Computed values

Crystal & Case & Theory & Remark & Result \\
\hline
low-density amorphous InGaZnO$_4$ (4.75 g/cm³) & O atom (of those within 4 Å) whose 1s level changes most at an O vacancy (charge +2) & r2SCAN with half a core hole & such values missed their lab check; a learned potential made the glass; some sites include a lasting rearrangement of the glass & centre of gravity of the oxygen K-edge X-ray absorption from 528 to 548 eV, with 1 eV broadening and the energy scale set by the measured ZnO peak, largest of 15 site values 539.22 eV; site-to-site scatter of the normalized first moment of the O K-edge absorption spectrum (1σ, 15 sites) 0.32 eV; mean shift of the O K-edge absorption onset relative to the same atom in the defect-free structure (15 sites) -0.15 eV; displacement of the oxygen K-edge absorption threshold energy from the same atom's defect-free value, minimum over 15 sites -1.02 eV; change in onset energy of an atom's O K-edge absorption on introducing the defect, highest of 15 sites 0.82 eV; SD (1σ) of the shift in O K-edge XANES onset energy over 15 sites 0.49 eV \\
amorphous indium gallium zinc oxide with an atomic ratio of In:Ga:Zn = 2:1:2 & O atom (of those within 4 Å) whose 1s level changes most at an O vacancy (charge +2) & r2SCAN with a full core hole & such values missed their lab check; a learned potential made the glass; some sites include a lasting rearrangement of the glass & centre of gravity of the oxygen K-edge X-ray absorption from 528 to 548 eV, with 1 eV broadening and the energy scale set by the measured ZnO peak, largest of 16 site values 538.78 eV; site-to-site scatter of the normalized first moment of the O K-edge absorption spectrum (1σ, 16 sites) 0.22 eV; mean shift of the O K-edge absorption onset relative to the same atom in the defect-free structure (16 sites) -0.26 eV; displacement of the oxygen K-edge absorption threshold energy from the same atom's defect-free value, minimum over 16 sites -1.22 eV; change in onset energy of an atom's O K-edge absorption on introducing the defect, highest of 16 sites 0.18 eV; SD (1σ) of the shift in O K-edge XANES onset energy over 16 sites 0.41 eV \\